Calculated properties

- tetragonal lanthanum oxychloride(100) surface, 6.2-Å-thick slab: PBE+D3(BJ) ionization energy 5.45 eV